First-principles data

With transition-state theory on ωB97M-V//r2SCAN+rVV10, we obtain for the reaction Si-H* + BuSH → Si-SBu* + H2 (BuSH = butanethiol) on (0001) surface of β-Si3N4 bearing 6.0 Si-H bonds and 6.0 NH groups per square nanometer (supercell area 1.50 nm², p_gas = 10 Pa) (remark: r2SCAN+rVV10 missed its lab check on sticking probabilities) an Arrhenius activation energy for reaction from the adsorbed state (250 °C) of 2.25 eV, a log k (base 10, k in s⁻¹) for the surface reaction from the adsorbed state at 250 °C of -10.0, a common logarithm of the rate coefficient for the reverse process (per second) at 250 °C of -13.3 and a log10 of the reactive sticking probability at 250 °C of -21.7. With transition-state theory on ωB97M-V//r2SCAN+rVV10, we obtain for the reaction OH* + aniline → NHPh* + H2O on hydroxylated (-111) surface of monoclinic HfO2 with terminal and bridging OH coverages of 2.3 and 2.3 nm⁻², respectively (supercell area 1.31 nm², p_gas = 10 Pa) (remark: r2SCAN+rVV10 missed its lab check on sticking probabilities; a lower path may exist; an unconfirmed saddle; with estimated vibrations) an Arrhenius activation energy for reaction from the adsorbed state (250 °C) of 1.36 eV, a log k (base 10, k in s⁻¹) for the surface reaction from the adsorbed state at 250 °C of 0.7, a common logarithm of the rate coefficient for the reverse process (per second) at 250 °C of 8.8 and a log10 of the reactive sticking probability at 250 °C of -3.0. Calculations on the reaction Mo(NMe2)4 → C8H23MoN4* + H* (by C-H scission; Mo(NMe2)4 = tetrakis(dimethylamido)molybdenum) on bare W(110) (1.13 nm² cell, gas at 10 Pa) with transition-state theory on rev-vdW-DF2//r2SCAN+rVV10 (remark: this method missed its lab check on sticking probabilities; a lower, reacted state exists; other bonds change too; the adsorbed molecule has a nearly broken bond; with estimated vibrations) yield an Arrhenius activation energy for reaction from the adsorbed state (250 °C) of 0.41 eV and a log k (base 10, k in s⁻¹) for the surface reaction from the adsorbed state at 250 °C of 9.0. Calculations on the reaction Ru(EtCp)2 → C14H17Ru* + H* (by C-H scission, on the surface's metal atoms; Ru(EtCp)2 = bis(ethylcyclopentadienyl)ruthenium) at a full inhibitor layer of hexamethyldisilazane (bound by SiMe3(NHSiMe3) → Si2C6H18N* + ½ H2; 1.7 per nm²) on clean TiN(100) (supercell area 1.78 nm², p_gas = 10 Pa) with transition-state theory on r2SCAN+rVV10 (remark: not checked against measurements; its electronic state is in doubt; with estimated vibrations) yield an Arrhenius activation energy for reaction from the adsorbed state (250 °C) of 2.20 eV, a log10(A / s⁻¹) for the reaction from the adsorbed state at 250 °C of 13.5, a log k (base 10, k in s⁻¹) for the surface reaction from the adsorbed state at 250 °C of -7.7, a common logarithm of the rate coefficient for the reverse process (per second) at 250 °C of 6.3 and a log10 of the reactive sticking probability at 250 °C of -16.9.